Within r²SCAN on r²SCAN+rVV10 geometries, an N atom (in C8H24N4Ta; bonded to 2 C and Ta, and to Zn of the surface) of the adsorbed product of the step O-H* + Ta(NMe2)5 → O-Ta(NMe2)4* + HNMe2 on hydroxylated wurtzite ZnO(0001), with 5.6 bridging OH per nm² (coverage 0.92 per nm²) (remark: the slab has an unscreened polarization field; the product may have lower forms) is found to have a Bader effective charge of nitrogen in the ground state of -1.23 e, a QTAIM charge of N in the presence of the core hole, including the hole's charge of -1.18 e and an increase in the adsorbate's Bader electron population with the core hole (an overestimate of the charge transfer) of 0.24.

Within r²SCAN on r²SCAN+rVV10 geometries, an N atom (bonded to H and 2 C, and to Hf of the surface; donating an H bond to O) of intact adsorbed HNMe2 on fluorinated monoclinic HfO2(001) surface with 7.6 bridging F atoms per nm² (at a coverage of 0.95/nm²) (remark: one of several forms of this termination; the surface is metastable, as it has a lower form) is found to have a Bader effective charge of nitrogen in the ground state of -1.20 e, a QTAIM charge of N in the presence of the core hole, including the hole's charge of -1.22 e and an increase in the adsorbate's Bader electron population with the core hole (an overestimate of the charge transfer) of 0.18.

An N atom (in C4H12NSi; bonded to H, C and Si, and to Ti of the surface) of the adsorbed product of the step SiH2(NHtBu)2 → SiH2(NHtBu)* + NHtBu* on bare TiN(100) surface (at a coverage of 0.86/nm²) was studied in r²SCAN on r²SCAN+rVV10 geometries (remark: the program warned about the relaxation's electronic state; the product may have lower forms; the hole is probably overscreened in this small cell), where its QTAIM charge of N in the presence of the core hole, including the hole's charge equals -1.44 e and its increase in the adsorbate's Bader electron population with the core hole (an overestimate of the charge transfer) equals 0.55.

Cleavage along a (111) plane doped with N at Si sites in cobalt disilicide (CoSi2) (Fm-3m) (fluorite-type structure, 2.05 N per nm² (1 per 4 primitive surface cells), charge-neutral cell, cleaved between atomic planes 1.53 Å apart, Si-terminated on both sides, N on the relaxed surface after cleavage) was studied in r²SCAN (remark: r2SCAN probably overstates the clean faces' magnetism), where its N Bader charge equals -1.26 e, its nearest N–Co separation equals 1.779 Å and its N height above the topmost host atom equals -0.29 Å.

An N atom (bonded to 5 Ti at 1.98 to 2.12 Å; 2.2 Å from the defect's centre; 1.0 Å into the electrode from the electrode's outer plane that the polarization points towards) at a Ti vacancy (2.3 Å into the electrode from the electrode's outer plane that the polarization points towards) in a stack of TiN(111)/Hf0.5Zr0.5O2 (orthorhombic)/TiN(111) + 5.6 O/nm² was studied in r²SCAN (remark: one small model of the interface; the oxide has a head-to-head domain wall), where its Bader atomic charge QB(N) in the electronic ground state equals -1.74 e.

An N atom (bonded to 2 C and Hf; one of 2 alike) of intact adsorbed Hf(NMe2)4 on hydroxylated anatase TiO2(001) at a terminal OH coverage of 4.7 nm⁻² (at a coverage of 0.78/nm²) was studied in r²SCAN on r²SCAN+rVV10 geometries (remark: the real surface's full reconstruction is left out; at best metastable, as a reacted form is lower), where its Bader effective charge of nitrogen in the ground state equals -1.27 e, its QTAIM charge of N in the presence of the core hole, including the hole's charge equals -1.19 e, its increase in the adsorbate's Bader electron population with the core hole (an overestimate of the charge transfer) equals 0.24 and its spread of initial-state N 1s binding-energy shifts over like sites (maximum minus minimum) equals 0.30 eV.

An N atom (bonded to 2 C and Hf, and to Mo of the surface) of intact adsorbed HfCp(NMe2)3 on bare Mo(110) surface (at a coverage of 0.89/nm²) was studied in r²SCAN on r²SCAN+rVV10 geometries (remark: partly dissociated, with a bond stretched by over 18%), where its Bader effective charge of nitrogen in the ground state equals -1.27 e, its QTAIM charge of N in the presence of the core hole, including the hole's charge equals -1.21 e and its increase in the adsorbate's Bader electron population with the core hole (an overestimate of the charge transfer) equals 0.64.

Within r²SCAN on r²SCAN+rVV10 geometries, a surface N atom (bonded to 4 Ta, and to Al of the adsorbate; 0.3 Å above the adsorbate-free surface's top heavy atom) beside intact adsorbed AlMe2(OiPr) on bare cubic TaN(100), distorted (coverage 0.65 per nm²) (remark: the thin slab distorts; the surface is metastable, as it has a lower form) is found to have a Bader effective charge of nitrogen in the ground state of -1.82 e and a QTAIM charge of N in the presence of the core hole, including the hole's charge of -1.51 e.